{"formula": "bare Ag(111)", "case": "ordered monolayer of the amine C10H6F17N (R-NH2 → RNH2*, R = 1H,1H,2H,2H-perfluorodecyl), 2.32 molecules per nm², 1 per cell", "xc": "BEEF-vdW on rev-vdW-DF2 geometries", "remark": "this kind of calculation missed its lab check; such changes were mostly too negative", "work-function modification Δϕ due to the coating [eV]": -0.84}